Computed values

## ligand-transfer intermediate in the gas-phase reaction W(CH$_3$)$_6$ + AlH$_3$ → WH(CH$_3$)$_5$ + AlH$_2$(CH$_3$), spin singlet, original and newly formed bonds coexisting
ωB97X-D3(BJ) results
Al-C internuclear distance for the bond formed in going from reactants to products: 2.07 Å
aluminum-carbon bond order from Mayer analysis for the bond that the reaction forms: 0.62

## thermal ALD of W on W(110) using WCl$_6$ and B$_2$H$_6$, doses: 10 Pa for 2 s then 100 Pa for 10 s, with 5 s purges
a mean-field microkinetic model on rev-vdW-DF2 (worse than guessing on published processes) results
remark: this model missed its lab check; by-products leave only because the model's crowding weakens their binding; self-limited growth
net W deposition per ALD cycle at 200 °C: 1.3 atoms/nm²
net W deposition per ALD cycle at 300 °C: 7.3 atoms/nm²
net W deposition per ALD cycle at 400 °C: 12 atoms/nm²

## diethylzinc on bare GaSb(110), intact molecule, surface coverage 0.63 nm^-2
rev-vdW-DF2//r²SCAN+rVV10 results
remark: the same calculation in r2SCAN+rVV10 missed its lab check; at best metastable, as a reacted form is lower in r2SCAN+rVV10
adsorption energy, defined as E(adsorbate/surface) − E(surface) − E(free adsorbate): -0.63 eV

## reaction Al(CH3CH(CH2)CH3)(Me-amd)* → Al(CH3CH(CH2)CH3)* + Me-amd* on Al/Cu-terminated θ-CuAl2(101), Me-amd: N,N'-dimethylacetamidinate
harmonic transition-state theory on rev-vdW-DF2 results
remark: this method missed its lab check on barriers; DFT didn't follow the whole path
log10 of the forward rate coefficient in s⁻¹ at 200 °C: 4.2
log10 of the forward rate coefficient in s⁻¹ at 300 °C: 5.5
log10 of the forward rate coefficient in s⁻¹ at 400 °C: 6.5
log10 of the backward rate constant in site⁻¹ s⁻¹ at 300 °C and unit coverages: 8.4

## β-silicon nitride [P6$_3$/m], Hf–vacancy defect pair (HfSi–VN), N site with 3 Si ligands, mean bond length 1.73 Å, net spin moment 1 μB when the charge is 0 and 0 μB when it is -1
r2SCAN meta-GGA results
remark: this method missed its lab check
ε(0/-1) − E$_v$: 2.39 eV
E$_c$ − ε(0/-1): 2.60 eV

## surface-hydroxylated α-Al$_2$O$_3$(0001) with bridge-bonded OH at an areal density of 15.3 nm⁻², gain peak (mostly the O-H stretch of hydrogen-bonded OH bonded to two Al and Hf; the lower in wavenumber of 2 such) in the infrared difference spectrum (after less before, reacting groups only, field normal to the surface, 20 cm-1 line width) of the step O-H* + Hf(OMe)4 → O-Hf(OMe)3* + MeOH, cell area 1.4 nm²
r²SCAN+rVV10 results
remark: not checked against measurements; the product may have lower forms
ΔI$_{IR}$ gained per cell (equal-height single line): 1.8 km/mol

## non-crystalline In–Ga–Zn oxide with [In]:[Ga]:[Zn] = 10:1:1, O atom (bonded to 4 In; 2.63 Å from the defect) at two interstitial H from a split H2 (charge 0; as one H on metal and a hydroxyl; the metals nearest to either H are In at 1.9 Å, In at 2.0 Å, In at 2.5 Å, In at 2.6 Å and In at 2.7 Å)
r2SCAN meta-GGA results
remark: not checked against measurements; a learned potential made the glass; with the core hole its sign may differ
initial-state O 1s core-level binding energy shift relative to the O average in the defect-free film: 0.13 eV
O 1s binding energy shift in the initial-state approximation, relative to the same atom without the defect: -0.17 eV

## a free-standing (001) film of 6 cation layers cut from monoclinic (P21/c) ZrO2, 2×1 cell, bare, doped with 2 Gd for Zr and 1 O vacancy per 54 Å² cell, dopants in the outermost cation layer
r²SCAN on r²SCAN+rVV10 geometries results
remark: not checked against measurements
E$_{sol}$ vs. Gd$_2$O$_3$ (bixbyite, consumed) and ZrO$_2$ (monoclinic, released): -0.072 eV per Gd
change in the vacuum level difference across the slab relative to the undoped slab (surface closer to the dopants minus surface farther away): -1.23 eV

## interstitial Rh in a-SiCN:H with 21 at.% H, q = +1, mean over supercells
DD-PBE0 on r²SCAN geometries results
remark: not checked against measurements; the glass is a bond-switching model; the guest binds to a flaw of the glass in some cells; may be too low, as a lower state was found
energy barrier to migrate 10 Å from the most stable site: 3.41 eV

## bare 4H-SiC(11-20), Si atom (bonded to 3 C and N) of intact adsorbed SiMe3(NMe2), coverage 0.93 per nm²
r²SCAN+rVV10 results
remark: at best metastable, as a reacted form is lower
shortest Si–C bond length: 1.86 Å
max. Si-C bond distance: 1.88 Å
Si–N bond length: 1.89 Å
perpendicular height above the outermost heavy atom of the adsorbate-free substrate: 3.0 Å

## perovskite-phase BaTiO$_3$ with La occupying 1 of the Ba sites and Sc occupying 1 of the Ti sites in 8 formula units, single-domain crystal at 0 K modeled by one zero-stress SQS, strain held fixed, space group R3m, pseudocubic lattice constants a ≤ b ≤ c
GGA-PBEsol results
remark: the same calculation in r2SCAN+rVV10 missed its lab check; the cell is polar, so this may be a frozen ferroelectric's response
smallest principal static dielectric constant ε$_s$,min: 38.0
middle eigenvalue of the static dielectric tensor: 69.5
static dielectric constant ε$_s$ (largest principal component): 69.5

## wz-ZnO with Y and compensating vacancies on 8.33% and 4.17% of the cation lattice sites, respectively, cell relaxed to zero stress, single Zn$_{42}$Y$_4$O$_{48}$ SQS, all units switched together via the layered hexagonal phase
GGA-PBEsol results
remark: not checked against measurements
activation barrier for ferroelectric switching: 115.9 meV per formula unit
energy of the switched state referenced to the as-built state, dopants staying on the same sites: -2.4 meV per formula unit